Simulation summary

Within DFT-r2SCAN, the (10-11) surface of V3Cr2Al2 (R-3m) (14.3 Å film) (remark: doubtful) is found to have a mean distance to the nearest neighbour of 2.523 Å, a distance between the film's outermost nuclei of 13.68 Å and a shortest distance between two atoms of 2.435 Å.
The (100) surface of Ti3Ru4Al (I4/mmm) (4.3 Å film) was studied in DFT-HSE06, where its density of states within about 0.2 eV of the Fermi level equals 0.627 states/eV per atom.
Within DFT-HSE06, a (001)-oriented Nb2Ta8Zr surface (C2/m, No. 12) (21.4 Å thick film) is found to have a work function of 3.77 eV.
A Mg_Au center in AuLaO3 (P21/m, No. 11) (1 out of 6) was studied in r2SCAN+rVV10 (remark: doubtful: it includes the strain energy of another functional's geometry), where its substitution energy equals -3.21 eV.
The (100) surface of VWMoGe6 (Fmm2) (9.3 Å film) was studied in WC, where its net moment equals 0.12 μB/atom.
Within DFT-r2SCAN, a (110)-oriented RhIr2Fe surface (Pmm2, No. 25) (6.5 Å thick film) (remark: not the ground state; doubtful: it includes the strain energy of another functional's geometry) is found to have a surface energy of 2.21 J/m2.
Within DFT-HSE06, AlGa3Se6 (Cm) is found to have a calculated band gap of 2.80 eV.
Within MACE-MPA-0 (machine-learned potential), vanadium replacing Mn in CoIr2Mn (P4/mmm, No. 123) (1 out of 8) is found to have a substitution energy of -0.88 eV.